DFT (PBEsol) predicts that a Ge atom occupying a Sn lattice site in La4SnSb2 in I-42d (1 out of 4) has a substitutional energy of -0.04 eV. mBEEF gives an Ag atom occupying a Cu lattice site (7-fold site) in SrCuBi in R3m (1 out of 8) (remark: doubtful: it includes the strain energy of another functional's geometry) a substitutional energy of -0.18 eV. DFT (PBEsol) gives a Si atom occupying an Al lattice site (site 4 of 4) in Al7N2As5 in Cm (1 out of 14) (remark: doubtful: it relaxed to a cell whose proportions differ from the given one's by over 8%) a substitutional energy of 0.75 eV. DFT (r2SCAN) gives Ni substituting for Zn in CaZnSi in P63/mmc (1 in 8) (remark: doubtful) a substitutional energy of 0.25 eV. MACE-MPA-0 (machine-learned potential) predicts that a Te atom occupying a Mg lattice site (12-fold site) in MgB7 (magnesium heptaboride) in C2/m (1 out of 8) has a substitutional energy of 4.93 eV. r2SCAN+SOC predicts that a Ga atom occupying a Zn lattice site (next to 10 Zn) in MgHfZn11 in P-1 (1 out of 22) (remark: doubtful: it includes the strain energy of another functional's geometry) has a substitutional energy of 0.34 eV. PET-OMAD-S (machine-learned potential) gives a Si atom occupying an Al lattice site (next to 5 Al) in BaRhAl6 in P4/mmm (1 out of 24) a substitutional energy of -0.64 eV. hybrid DFT (HSE06) gives a Hf atom occupying a W lattice site (next to 11 Pd and 1 W) in W3Pd13 in Amm2 (1 out of 6) (remark: doubtful: it includes the strain energy of another functional's geometry) a substitutional energy of -3.32 eV. DFT (LDA) gives a Br atom occupying a S lattice site (site 4 of 4) in ZrMoS4 in P-3m1 (1 out of 32) (remark: doubtful: it includes the strain energy of another functional's geometry) a substitutional energy of 0.66 eV. hybrid DFT (HSE06) gives a S atom occupying an O lattice site (site 4 of 4) in BaRuO4 in P21/c (1 out of 16) a substitutional energy of 1.78 eV. DFT (r2SCAN) predicts that a Bi atom occupying a Fe lattice site in FeB (iron monoboride) in Cmcm (1 out of 12) has a substitutional energy of 8.81 eV. hybrid DFT (HSE06) predicts that C substituting for N in La6Sn2NO in Fm-3m (1 in 4) has a substitutional energy of 2.29 eV. DFT (PBEsol) gives a K atom occupying a La lattice site in La2ScPd4Sb3 in C222 (1 out of 6) a substitutional energy of 2.18 eV. DFT (r2SCAN) predicts that a Nb atom occupying a Zr lattice site in ZrIr2 in I41/amd (1 out of 8) has a substitutional energy of 0.56 eV. DFT (LDA) gives a P atom occupying a Se lattice site (3-fold site) in Sb3Se4 in R-3m (1 out of 16) (remark: doubtful: it includes the strain energy of another functional's geometry) a substitutional energy of 0.41 eV. PET-OMat-S (machine-learned potential) predicts that an Al atom occupying a Sn lattice site (site 2 of 3) in AuCu2Sn3 in P-3m1 (1 out of 18) has a substitutional energy of -0.09 eV. SCAN gives Lu substituting for Sn in Cu2ZnSnS4 in I-4 (1 in 4) (remark: doubtful: it includes the strain energy of another functional's geometry) a substitutional energy of -3.23 eV. DFT (PBEsol) gives a Si atom occupying an Al lattice site in CaScAu4Al2 in R-3m (1 out of 8) (remark: doubtful) a substitutional energy of 0.77 eV. PET-OMAD-S (machine-learned potential) gives an In atom occupying a Cd lattice site in SrCd2As2 in P-3m1 (1 out of 12) a substitutional energy of 0.30 eV. PET-OMat-S (machine-learned potential) gives a Ti atom occupying a Cr lattice site (site 1 of 2) in Cr3Se4 in P-1 (1 out of 12) (remark: doubtful) a substitutional energy of -1.38 eV. SevenNet-0 (machine-learned potential) gives a Sc atom occupying a Nb lattice site in HfNb2Mo3 in P4/mmm (1 out of 8) a substitutional energy of 0.25 eV. vdW-DF3-opt2 predicts that In substituting for Pd (next to 3 Al and 8 Mg) in Mg4Pd2GaAl in P-6m2 (1 in 8) (remark: doubtful: it includes the strain energy of another functional's geometry) has a substitutional energy of 2.20 eV. DFT (PBEsol) gives an In atom occupying a Ga lattice site in LaPdGa in P31m (1 out of 9) a substitutional energy of 0.18 eV. r2SCAN+rVV10 gives a C atom occupying a N lattice site in Ga4NP2As in Pm (1 out of 4) a substitutional energy of 1.69 eV.